Simulation summary

[PBE] KMnCrF6 (F-43m): highest magnetic moment on any atom = 4.11 Bohr magnetons, saturation magnetic polarisation Js = 0.70 T, E(lowest non-FM order) − E(FM) = 13 meV per magnetic atom
[HSE06] CdB2O4 (C2/c): calculated direct band gap = 5.52 eV, density = 4.34 g/cm³